diffusion of nitrogen along the Σ3 (111)[1$\bar{1}$0] symmetrical tilt grain boundary in face-centered cubic iridium was studied in r2SCAN (remark: this method missed its lab check), where its migration activation energy E$_{m}$ of the N interstitial along [1$\bar{1}$0] equals 2.02 eV and its migration activation energy E$_{m}$ of the N interstitial along [11$\bar{2}$] equals 2.02 eV.
N diffusion along the (21-31) twin boundary in hcp Ru was studied in r2SCAN (remark: this method missed its lab check), where its migration activation energy E$_{m}$ of the N interstitial along [$\bar{1}$2$\bar{1}$$\bar{3}$] equals 0.56 eV and its migration barrier of the interstitial N (in the plane, perpendicular to [-12-1-3]) equals 1.31 eV.